DFT results

HSE06 + spin-orbit coupling predicts that holes in BiSnBS4 (space group P21) has a Seebeck coefficient at 300 K and a carrier concentration of 1e+18 cm⁻³ of 571 μV/K, a Seebeck coefficient at 300 K and a carrier concentration of 1e+19 cm⁻³ of 373 μV/K, a Seebeck coefficient at 300 K and a carrier concentration of 1e+20 cm⁻³ of 180 μV/K and a Seebeck coefficient at 300 K and a carrier concentration of 1e+21 cm⁻³ of 35 μV/K.

HSE06 + spin-orbit coupling gives holes in BiInSeS2 (space group P21/m) a Seebeck coefficient at 300 K and a carrier concentration of 1e+18 cm⁻³ of 685 μV/K, a Seebeck coefficient at 300 K and a carrier concentration of 1e+19 cm⁻³ of 487 μV/K, a Seebeck coefficient at 300 K and a carrier concentration of 1e+20 cm⁻³ of 290 μV/K and a Seebeck coefficient at 300 K and a carrier concentration of 1e+21 cm⁻³ of 104 μV/K.

r²SCAN + spin-orbit coupling gives p-type conduction in Ti3GaC2 MAX phase (remark: The undoped crystal's own electrons and holes change the coefficient by 10 μV/K or more up to 10²¹ per cm³ at 300 K, up to 10²¹ at 600 K and up to 10²¹ at 900 K, and the second set's often at heavier doping and lower temperature too. Those values hang on the overlap, and on giving electrons and holes the same relaxation time. r2SCAN can close a real gap. HSE06 gives these bands no gap) a Seebeck coefficient at 300 K and a carrier concentration of 1e+18 cm⁻³ of 13 μV/K, a Seebeck coefficient at 300 K and a carrier concentration of 1e+19 cm⁻³ of 13 μV/K, a Seebeck coefficient at 300 K and a carrier concentration of 1e+20 cm⁻³ of 12 μV/K and a Seebeck coefficient at 300 K and a carrier concentration of 1e+21 cm⁻³ of 11 μV/K.

HSE06 + spin-orbit coupling predicts that p-type conduction in monoclinic H5 O8 P2 Rb1 (space group C2/c, monoclinic) (remark: The holes are so heavy that they may hop rather than move in bands, which the calculation assumes) has a Seebeck coefficient at 300 K and a carrier concentration of 1e+18 cm⁻³ of 814 μV/K, a Seebeck coefficient at 300 K and a carrier concentration of 1e+19 cm⁻³ of 615 μV/K, a Seebeck coefficient at 300 K and a carrier concentration of 1e+20 cm⁻³ of 416 μV/K and a Seebeck coefficient at 300 K and a carrier concentration of 1e+21 cm⁻³ of 215 μV/K.

HSE06 + spin-orbit coupling gives electrons as charge carriers in triclinic Ga3 N3 O1 Zn1 (space group P1, triclinic) a Seebeck coefficient at 300 K and a carrier concentration of 1e+18 cm⁻³ of -295 μV/K, a Seebeck coefficient at 300 K and a carrier concentration of 1e+19 cm⁻³ of -122 μV/K and a Seebeck coefficient at 300 K and a carrier concentration of 1e+20 cm⁻³ of -32 μV/K.

r²SCAN + spin-orbit coupling gives electrons as charge carriers in monoclinic barium aluminum phosphide (Ba3Al2P4) (space group C2/c, monoclinic) a Seebeck coefficient at 300 K and a carrier concentration of 1e+18 cm⁻³ of -556 μV/K, a Seebeck coefficient at 300 K and a carrier concentration of 1e+19 cm⁻³ of -359 μV/K, a Seebeck coefficient at 300 K and a carrier concentration of 1e+20 cm⁻³ of -173 μV/K and a Seebeck coefficient at 300 K and a carrier concentration of 1e+21 cm⁻³ of -55 μV/K.

HSE06 + spin-orbit coupling gives electrons as charge carriers in cubic barium lutetium oxide (BaLu2O4) (space group Fd-3m, cubic) a Seebeck coefficient at 300 K and a carrier concentration of 1e+18 cm⁻³ of -378 μV/K, a Seebeck coefficient at 300 K and a carrier concentration of 1e+19 cm⁻³ of -190 μV/K and a Seebeck coefficient at 300 K and a carrier concentration of 1e+20 cm⁻³ of -57 μV/K.

HSE06 + spin-orbit coupling gives electrons in Ba2SeO5 (space group I4mm) a Seebeck coefficient at 300 K and a carrier concentration of 1e+18 cm⁻³ of -435 μV/K, a Seebeck coefficient at 300 K and a carrier concentration of 1e+19 cm⁻³ of -242 μV/K, a Seebeck coefficient at 300 K and a carrier concentration of 1e+20 cm⁻³ of -86 μV/K and a Seebeck coefficient at 300 K and a carrier concentration of 1e+21 cm⁻³ of -22 μV/K.